formula & space group & case & theory & remark & result \\
\hline
ZrBr & R$\bar{3}$m, no. 166 & - & DFT-r2SCAN & doubtful & density of states within about 0.2 eV of the Fermi level 0.170 states/eV per atom \\
ordered Mg$_{0.25}$Zn$_{0.625}$Cd$_{0.125}$O & P1, no. 1 & - & r2SCAN+rVV10 & - & electron effective mass 0.23 m_e \\
ordered Zr$_{0.5}$Ti$_{0.5}$N & P4/mmm, no. 123 & neutral $\mathrm{V_{Zr}}$ center, 32-atom cell, from the pure elements & MACE-MPA-0 (machine-learned potential) & - & formation energy 3.44 eV \\
ordered Cd$_{0.5}$Hg$_{0.5}$Se$_{0.5}$Te$_{0.5}$ & P3m1, no. 156 & (11$\bar{2}$0) surface plane, 6.8 Å film & DFT-r2SCAN & - & ionization potential 5.72 eV \\
ordered Zr$_{0.25}$Ti$_{0.75}$Si & Pm, no. 6 & vanadium atom occupying a titanium lattice site (site 3 of 3), 8.33% V & DFT-PBE & - & lattice constant a 5.090 Å; lattice constant b 3.680 Å; lattice constant c 6.655 Å; mean distance from the doped site to its 7 nearest neighbours 2.664 Å; change in volume per atom -0.667 % \\
ordered Ba$_{0.1}$Sr$_{0.1}$Ca$_{0.8}$ & P4/m, no. 83 & (110) surface plane, 6.2 Å film & DFT (LDA) & doubtful & density of states within about 0.2 eV of the Fermi level 0.807 states/eV per atom \\
ordered SbSBr$_{0.5}$I$_{0.5}$ & - & $\mathrm{Se_{I}}$ center in a sheet, 25% Se & DFT-PBEsol & doubtful & ionization potential 5.43 eV \\
LiOH & P4/nmm, no. 129 & 2D sheet, 2 layers & DFT-PBE & - & ionization potential 4.70 eV \\
infinite-layer CaCuO$_{2}$ & - & neutral $\mathrm{Ca_{Cu}}$ center, 32-atom cell & DFT-PBEsol & - & mean outward shift of the defect site's first shell of neighbours 0.101 Å; largest shift of a host atom 0.198 Å \\
ZrSnS$_{4}$ & P2/m, no. 10 & - & PBE+D3(BJ) & - & mean spacing of the layers 5.703 Å \\
Fe$_{2}$CoNi & Cmcm, no. 63 & (001) surface plane, 6.1 Å film & DFT-PBEsol & - & density of states within about 0.2 eV of the Fermi level 0.887 states/eV per atom; spin polarisation near the Fermi level -60.81 %; largest spin moment on one atom 2.856 μB \\
ScInN2 & R-3m & neutral N vacancy (next to 6 Sc), 32-atom cell & DFT-PBE & - & mean outward shift of the defect site's first shell of neighbours 0.073 Å; largest shift of a host atom 0.073 Å \\